DFT results

trigonal Hf<sub>3</sub>Ti<sub>2</sub>VN<sub>6</sub> in P3m1, trigonal, molybdenum substituting for vanadium, 1 in 4 by DFT (PBEsol) -> lattice constant a 3.084 angstrom, cell parameter along the c axis 15.00 angstrom, average nearest-neighbor distance at the 6-coordinate dopant site 2.163 angstrom, atomic volume change ΔΩ/Ω<sub>0</sub> 0.685 %
tetragonal Hf<sub>2</sub>Cu<sub>2</sub>SnSiAs<sub>2</sub> in P-4m2, tetragonal by r2SCAN meta-GGA -> lattice constant a 3.751 angstrom, cell parameter along the c axis 9.645 angstrom, ρ<sub>calc</sub> 9.552 g/cc, ⟨d<sub>NN</sub>⟩ 2.622 angstrom, mean interatomic distance between arsenic and its 8 nearest neighbouring atoms 2.659 angstrom
monoclinic gallia by DFT (PBEsol) -> lattice constant a 12.28 angstrom, lattice parameter b 3.050 angstrom, cell parameter along the c axis 5.814 angstrom, ρ<sub>calc</sub> 5.885 g/cc, ⟨d<sub>NN</sub>⟩ 1.868 angstrom, interaxial angle β in the conventional cell 103.7 degrees [expt.: a = 4.982, c = 13.433 Å (298 K, on the paper's own axes), density = 5.88 g/cm³ (β, X-ray density)]
tetragonal Ga<sub>2</sub>Sn<sub>2</sub>Bi in P4/mbm, tetragonal by r2SCAN meta-GGA -> lattice constant a 8.638 angstrom, cell parameter along the c axis 3.358 angstrom, ρ<sub>calc</sub> 7.765 g/cc, ⟨d<sub>NN</sub>⟩ 3.064 angstrom, closest atom–atom distance 3.022 angstrom